Formula; Space group; measured; Method; Enthalpy of formation [eV atom⁻¹]
orthorhombic AlN; #55; AlN (hexagonal, P63mc): formation enthalpy -318 kJ/mol (298.15 K); r²SCAN; -1.62
tetragonal ZnGe₇As₂; #119; -; r²SCAN; -0.08
NbW3; Fm-3m; -; r²SCAN; -0.06
orthorhombic La₂Ge₃Te₅Se₅; #31; -; vdW-DF3-opt2; -0.75
chalcopyrite LiInTe₂; -; -; rev-vdW-DF2; -0.60
orthorhombic Mg₅Ag₂Sb₄; #35; -; r²SCAN; -0.34
hexagonal Zr₂TiCu₃; #194; -; r²SCAN; -0.11
rhombohedral Pb₃Sb₄O₉; #146; -; HSE; -1.13